DFT results

Compound & Symmetry & Case & Method & Remark & Result \\
\hline
Sn$_{2}$Ga$_{6}$Cu$_{3}$Ca$_{3}$Si & C2, No. 5 & - & PET-OMAD-S (machine-learned potential) & - & formation energy -0.35 eV per atom \\
lanthanum iridium silver antimonide (La$_{2}$Ir$_{3}$AgSb$_{4}$) & C222, No. 21 & arsenic atom occupying an antimony lattice site (site 3 of 3), on 1 of 12 sublattice sites & r2SCAN & - & length of lattice vector a 6.560 Å; b lattice parameter 6.554 Å; c lattice constant 10.38 Å; doped-site bond distance d$_{avg}$, averaged over the 5 nearest neighbours 2.533 Å; volumetric strain based on volume per atom -1.100 % \\
ordered W$_{0.5}$Mo$_{0.5}$Se$_{0.5}$Te$_{1.5}$ & Pm, No. 6 & - & rev-vdW-DF2 & - & formation energy -0.24 eV per atom \\
lithium vanadium fluoride (LiVF$_{6}$) & C2/m, No. 12 & neutral fluorine vacancy (site 1 of 2), 32-atom simulation cell & r2SCAN & - & average outward breathing displacement of the defect's nearest neighbours 0.345 Å; largest displacement of a host atom 0.350 Å \\
Ag3Te2 & P-421m & - & r2SCAN+SOC & - & calculated band gap 0.00 eV \\
La$_{3}$Se$_{2}$S & P$\bar{3}$m1, No. 164 & neutral lanthanum vacancy (next to 3 S and 3 Se), 24-atom simulation cell & r2SCAN & - & D(E) averaged from about 0.4 eV below to about 0.4 eV above E$_{F}$ 0.509 states/eV per atom \\
TiAu9 & C2/m & (010) surface, 8.0 Å film & r2SCAN & - & D(E) averaged from about 0.2 eV below to about 0.2 eV above E$_{F}$ 0.572 states/eV per atom \\
zirconium tantalum molybdenum carbide (Zr$_{2}$TaMoC$_{4}$) & P1, No. 1 & neutral interstitial hydrogen atom, 32-atom simulation cell & r2SCAN+SOC & - & D(E) averaged from about 0.4 eV below to about 0.4 eV above E$_{F}$ 0.291 states/eV per atom \\
YPt5Al2 & I4/mmm & (100) surface, 8.1 Å film & r2SCAN+SOC & - & D(E) averaged from about 0.2 eV below to about 0.2 eV above E$_{F}$ 0.416 states/eV per atom \\
Mo$_{2}$TiSi$_{2}$C$_{5}$ & R3m, No. 160 & tungsten atom occupying a titanium lattice site, on 1 of 4 sublattice sites & r2SCAN+SOC & doubtful: it includes the strain energy of another functional's geometry & substitution energy E$_{sub}$ 1.29 eV \\
GeSiO4 & P21/c & (001) surface, 7.0 Å film & r2SCAN & - & ionization energy 7.47 eV \\
Y2CoAg & P4/mmm & (110) surface, 7.1 Å film & r2SCAN & - & net spin moment 0.13 μB per atom \\
intermetallic Au$_{8}$Ag & - & slab cut parallel to the (110) plane, parent-cubic {100} orientation, thickness of about 12 Å, with replacement of the outermost gold by palladium & PBEsol & - & D(E) averaged from about 0.2 eV below to about 0.2 eV above E$_{F}$ 0.527 states/eV per atom \\
vanadium phosphide (V$_{5}$P$_{3}$) & P6$_{3}$/mcm, No. 193 & neutral vanadium self-interstitial, 32-atom cell, P-rich growth conditions & r2SCAN & - & E$_{f}$ 3.41 eV \\
Ca2AlBiO6 & P21/c & - & PBEsol+D3(BJ) & - & calculated energy gap between occupied and unoccupied states 1.888 eV \\
Rb$_{3}$O$_{4}$F(100) slab & I4/mmm, No. 139 & film thickness 10.1 Å & r2SCAN+D3(BJ) & doubtful: it includes the strain energy of another functional's geometry & specific surface energy 0.40 J m-2 \\